Calculated properties

According to r2SCAN meta-GGA, Nb6O13 (C2/m) has a calculated band gap of 0.0 eV.

According to r2SCAN+rVV10, CH$_{6}$N$_{2}$ (P2$_{1}$/c) has a calculated band gap of 4.3 eV.